Calculated properties

Within DFT-r2SCAN, YGeTe (#129) is found to have a shear modulus G of 36 GPa and a Young modulus of 90 GPa.
Within r²SCAN+rVV10, Li2MnO2 (Immm) is found to have a density ρ of 3.19 g cm⁻³ and a cohesion energy of 4.37 eV per atom.
MgPb2F6 (#44) was studied in DFT-HSE06, where its magnetization M equals 0.00 μB/atom.
Y4Gd2O9 (#12) was studied in DFT-PBE, where its magnetization M equals 0.00 μB/atom.
mercuric bromoiodide (#31) was studied in r²SCAN+D4, where its magnetization M equals 0.00 μB/atom.
Within vdW-DF3-opt2, Th2La3Te4I2 (#166) is found to have a density ρ of 7.21 g cm⁻³ and an electronic density of states at the Fermi level N(EF) of 0.582 per eV per atom.
VFeO3 (#2) was studied in r²SCAN+U, where its density ρ equals 4.64 g cm⁻³ and its energy relative to the most stable decomposition products equals 37 meV/atom.
Within r²SCAN+U, CoCsO2 (#15) is found to have an atomic volume of 20.4 Å^3/atom.
PbZn3Ga2O8 (C2/m) was studied in DFT-r2SCAN, where its atomic volume equals 11.3 Å^3/atom.
Ag2SrO4 (#65) was studied in DFT-HSE06, where its theoretical min. direct gap equals 2.61 eV.
Within DFT-r2SCAN, CsCdCl3 (P4/mmm) is found to have a high-frequency dielectric constant ε∞ of 3.16.
Within r²SCAN+rVV10, Hf3Ni3Sb4 (Cm) is found to have a magnetization M of 0.00 μB/atom.
Within DFT-r2SCAN, OsSe2 (Pa-3) is found to have a formation energy from the elements of -0.27 eV per atom. In experiments on it, the formation enthalpy is -120.1 kJ/mol (298.15 K).
RhO(OH) (Pmn21) was studied in DFT-r2SCAN, where its theoretical bandgap energy equals 1.37 eV.
W3PbO9 (#191) was studied in DFT-r2SCAN, where its density ρ equals 8.28 g cm⁻³, its energy relative to the most stable decomposition products equals 16 meV/atom, its cohesion energy equals 6.18 eV per atom and its electronic density of states at the Fermi level N(EF) equals 0.17 per eV per atom.
Within DFT-r2SCAN, LiGaB2O5 (P-1) is found to have a density ρ of 3.63 g cm⁻³, an energy relative to the most stable decomposition products of 65 meV/atom and a cohesion energy of 5.84 eV per atom.